Simulation summary

Crystal	Symmetry	System	Theory	Remark	Result
Au1 La1 Si1	Pmmm	-	PBEsol	-	density of electronic states g(E) within roughly 0.2 eV on either side of the Fermi level 0.454 states/eV per atom; G_H 45.57 GPa; Hill-averaged Young's modulus 118.0 GPa; Drude ħω_p (rms average over x, y and z) 3.368 eV; directionally averaged resistivity–mean free path product 21.62 10⁻¹⁶ Ω m²; Hill-averaged Poisson ratio 0.295
Ba5 Ca3 Cd2	P1	-	r2SCAN+D3(BJ)	-	density of electronic states g(E) within roughly 0.4 eV on either side of the Fermi level 1.127 states/eV per atom; mixing enthalpy with respect to I4/m Ca4Cd and I4/m Ba4Cd 29.57 meV atom⁻¹
Mo6 Nb1 W1	Amm2	-	PBEsol	-	calculated band gap 0.0 eV
F1 Tl1	P4/nmm	under an applied pressure of 0.5 GPa	LDA	-	lowest zone-center optical phonon frequency (negative if imaginary) 41.28 cm^-1
GaSb	R-3m	-	PBEsol	-	volume per atom 29 A^3/atom
Au1 Ba2 Na1 O4	P4/mmm	-	CAM-B3LYP	-	bulk modulus B 84 GPa
MgMn2Se2Te	Imm2	on the lattice of MgZn2Se2Te	HSE06	-	lowest zone-center optical phonon frequency (negative if imaginary) 44.64 cm^-1
ZrSn2Se6	C2/m	-	BEEF-vdW	doubtful: it relaxed to a cell whose proportions differ from the given one's by over 8%	volume per atom 29 A^3/atom
Al1 Ru1 Ta1	I4mm	-	LDA	-	volume per atom 15 A^3/atom
Cu2 Fe1 Pt1	P4mm	same cell size and shape as FeNiCu2	HSE06	-	density of electronic states g(E) within roughly 0.2 eV on either side of the Fermi level 0.349 states/eV per atom; spin polarization near the Fermi level -32.16 %; largest atomic spin magnetic moment 3.304 μ_B
Au1 Bi1 Te2	R-3m	-	PBEsol	-	calculated band gap 0.6 eV
Cr5 W3	P4/mmm	-	HSE06	-	lowest zone-center optical phonon frequency (negative if imaginary) 72.01 cm^-1